r²SCAN predicts that Sr4Pd3Ag (No. 25) has a number of electrons in occupied 4d states per Pd atom of 9.7, a barycentre of the filled part of the Pd 4d band referenced to the Fermi energy of -2.56 eV, a number of electrons in occupied 4d states per Ag atom of 9.9 and a barycentre of the filled part of the Ag 4d band referenced to the Fermi energy of -5.24 eV.

r2SCAN+U predicts that MgZnV4O10 (No. 38) has a volume per atom of 12.7 A^3/atom.

r2SCAN+rVV10 gives C12H9Cl4NO (P-1) an electric field gradient Vzz at O of 14.8 ×10²¹ V/m², an EFG asymmetry parameter η at the O site of 0.53, a magnitude of e²qQ/h at the O site of 9.17 MHz, a highest-frequency O NQR line of 2.62 MHz, an electric field gradient Vzz at N of -7.32 ×10²¹ V/m² and an EFG asymmetry parameter η at the N site of 0.35.

r2SCAN+U predicts that Ba4CaU3O12 (No. 12) has a magnetization M of 0.20 μ_B/atom.

r²SCAN gives Y5RhGa2 (No. 55) a mean Y Bader volume of 18.5 Å³, a mean Rh Bader volume of 37.4 Å³ and a mean Ga Bader volume of 36.1 Å³.

r²SCAN gives La3Rh2 (No. 164) a bulk resistivity times mean free path along the axis where the product is largest of 22.1 ×10⁻¹⁶ Ω m².

r²SCAN gives LaAg3In2 (No. 12) an Ag–Ag nearest-neighbor distance of 2.77 Å, an Ag–In nearest-neighbor distance of 2.78 Å and a La–Ag nearest-neighbor distance of 3.25 Å.

r2SCAN+rVV10 shifted to the HSE06 gap gives Al(NH3)3Cl3 (No. 2) a n(0) of 1.65, a high-frequency dielectric constant of 2.71, a refractive index at a wavelength of 589 nm of 1.66, a zero-frequency electronic birefringence Δn(0) of 0.014, a birefringence Δn at 589 nm of 0.014 and an Abbe number of 57.

r²SCAN predicts that Ba2PdZn4Ga3 (P-4m2) has an electronic DOS at the Fermi energy of 0.45 per eV per atom.

HSE predicts that CsKU2O7 (No. 123) has a calculated Eg (direct) of 3.64 eV, a calculated fundamental gap including spin–orbit effects of 2.78 eV and a calculated spin-orbit-corrected direct band-gap energy of 3.18 eV.

r²SCAN predicts that La2ThS5 (No. 62) has a conduction-band density-of-states effective mass of 0.80 m₀, a Nc at 300 K of 1.8e+19 cm⁻³, an energy distance from the lowest conduction band to the next of 0.30 eV, a hole mass of 0.87 m₀, a valence-band density-of-states effective mass of 0.83 m₀ and a valence band effective density of states Nv at 300 K of 1.9e+19 cm⁻³.

r²SCAN predicts that MgTiCo2 (No. 225) has a L* (CIELAB colour) of 78, a CIELAB a* (+ red, − green) of 0.00, a CIELAB yellow-blue coordinate b* of -3 and a CIE 1976 a,b chroma of 3.

r2SCAN+U+rVV10 predicts that Fe2PdBr6Cl2 (No. 147) has a hole effective mass mh* in the (001) plane of 2.9 m₀ and a hole mass parallel to the c-axis of 8.1 m₀.

r²SCAN gives LaTi2Fe9 (No. 166) a magnitude of e²qQ/h at the Ti site of 1.70 MHz and a highest-frequency Ti NQR line of 0.365 MHz.

r²SCAN gives Ca5AuZn4 (No. 123) an ε2^inter(3 eV) of 6.3 and an ε2^inter(5 eV) of 4.5.

r2SCAN+rVV10 predicts that KMgBi (No. 129) has an elastic stiffness constant C11 of 55.2 GPa, an elastic stiffness constant C12 of 7.4 GPa, an elastic stiffness constant C13 of 13.5 GPa, an elastic stiffness constant C33 of 37.4 GPa, an elastic stiffness constant C44 of 10.4 GPa and an elastic stiffness constant C66 of 19.6 GPa.